DFT results

Calculations on isolated Au_ad on W(110) (biaxial tension, ε = 1.5%) with r2SCAN+rVV10 yield a minimum adatom–W distance in the ground-state adsorption geometry of 2.68 Å, an adatom height at the lowest-energy site, relative to the outermost atom of the clean surface of 2.06 Å, a net Bader charge at the lowest-energy adsorption site of -0.57 e and a size of the adatom's Hirshfeld spin moment at its lowest-energy binding site of 0.00 μB.